Calculated properties

DFT (r2SCAN) predicts that ordered Ga0.5Al0.5P0.5Sb0.5 (No. 25) has a unit cell dimension a of 4.101 angstrom, a unit cell dimension b of 4.102 angstrom, a c-axis length of 5.825 angstrom, a crystallographic density Dx of 4.227 g cm⁻³ and an average nearest-neighbor distance of 2.469 angstrom.